{"formula": "Si(100)-(2×1), with one Cl on each dimer atom", "case": "etch step (*Si)2(*SiCl)GeCl + HCl(g) → (*Si)2GeCl2 + *SiHCl (HCl breaking the Ge-Si dimer bond; Ge in place of the reacting Si atom), 1.18 nm² cell", "xc": "RPBE//r2SCAN+rVV10", "remark": "not checked against measurements", "adsorption energy before reaction (negative if bound) [eV]": 0.03, "reaction energy (from the separated reactants to the product) [eV]": 1.19}
{"formula": "hydroxylated monoclinic HfO2(-111), with 2.3 terminal OH and 2.3 bridging OH per nm²", "case": "reaction O-H* + AlMe2(OiPr) → O-AlMe(OiPr)* + CH4 (first ligand exchange), 1.31 nm² cell", "xc": "r2SCAN+rVV10", "remark": "not checked against measurements", "adsorption energy before reaction (negative if bound) [eV]": -3.38, "reaction energy (from the separated reactants to the separated products) [eV]": -4.26, "reaction energy (from the separated reactants to the separated products, at the best site found) [eV]": -4.32, "reaction energy (from the separated reactants to the adsorbed products, before desorption) [eV]": -4.60, "desorption energy of the gaseous product [eV]": 0.34}
{"formula": "OH-terminated α-cristobalite SiO2(101), 4.9 single SiOH/nm²", "case": "reaction O-H* + Ta(NMe2)5 → O-Ta(NMe2)4* + HNMe2 (first ligand exchange), 1.63 nm² cell", "xc": "ωB97M-V//r2SCAN+rVV10", "remark": "not checked against measurements", "adsorption energy before reaction (negative if bound) [eV]": -0.95, "reaction energy (from the separated reactants to the separated products) [eV]": -1.22, "reaction energy (from the separated reactants to the separated products, at the best site found) [eV]": -1.59, "reaction energy (from the separated reactants to the adsorbed products, before desorption) [eV]": -2.05, "desorption energy of the gaseous product [eV]": 0.84}
{"formula": "clean Ge(001)-2×1, strained by −1.5% in its plane", "case": "reaction BH3(g) → BH2* + H* (dissociative adsorption) at the two atoms of one dimer (bare Ge and bare Ge), 2.48 nm² cell", "xc": "RPBE//r2SCAN+rVV10", "remark": "not checked against measurements", "adsorption energy before reaction (negative if bound) [eV]": -0.85}
{"formula": "hydroxylated monoclinic ZrO2(-111), with 4.5 bridging OH per nm²", "case": "etch step HF(g) → F (on 1 Zr) + H (on 1 O) (HF splitting its H-F bond, starting over Zr and O), 1.33 nm² cell", "xc": "RPBE//r2SCAN+rVV10", "remark": "not checked against measurements", "adsorption energy before reaction (negative if bound) [eV]": -0.39, "reaction energy (from the separated reactants to the product) [eV]": -0.74}
{"formula": "Si0.5Ge0.5(100)-(2×1), with one H on each dimer atom", "case": "etch step (*Ge)2(*SiH)GeH + I(g) → (*Ge)2(*SiH)Ge• + HI(g) (I• taking H), 1.22 nm² cell", "xc": "r2SCAN+rVV10", "remark": "not checked against measurements; one random arrangement of the alloy; without the halogen atom's spin-orbit coupling", "adsorption energy before reaction (negative if bound) [eV]": -0.64, "reaction energy (from the separated reactants to the separated products) [eV]": -0.23}
{"formula": "NH2/NH-terminated β-Si3N4(0001) (6.0 NH2/nm², 6.0 NH/nm²)", "case": "etch step (*N)2(*NH)Si(OCH3) + HF(g) → (*N)2SiF(OCH3)···*NH2 (HF adding across the Si-N back bond (to *NH)), 1.50 nm² cell", "xc": "rev-vdW-DF2//r2SCAN+rVV10", "remark": "not checked against measurements", "adsorption energy before reaction (negative if bound) [eV]": -0.72, "reaction energy (from the separated reactants to the product) [eV]": 0.34, "reaction energy (from the separated reactants to the product, at the best site found) [eV]": 0.25}
{"formula": "hydroxylated (110) face of rutile SnO2 with 4.7 terminal OH and 4.7 bridging OH per nm²", "case": "reaction O-H* + SiMe3(NMe2) → O-SiMe3* + HNMe2 (first ligand exchange), 1.29 nm² cell", "xc": "rev-vdW-DF2//r2SCAN+rVV10", "remark": "not checked against measurements; sensitive to the slab's thickness", "adsorption energy before reaction (negative if bound) [eV]": -0.72, "reaction energy (from the separated reactants to the separated products) [eV]": -0.69, "reaction energy (from the separated reactants to the adsorbed products, before desorption) [eV]": -0.87, "desorption energy of the gaseous product [eV]": 0.18}